{"formula": "zinc oxide (ZnO)", "case": "(Va_Zn + Al_Zn) complex, charge +1, spin 1, about Cs symmetry, nucleus: Zn with 4 O at 1.94 to 2.00 Å, 2.0 Å from the atom with the most spin, mean of 2 alike, the lower in isotropic coupling's size of 2 such", "xc": "DD-PBE0 on HSE06 geometries", "remark": "the isotropic part lacks core polarization", "isotropic ⁶⁷Zn hyperfine coupling a [MHz]": -9.34, "axial ⁶⁷Zn hyperfine coupling b (A∥ = a + 2b) [MHz]": -0.92}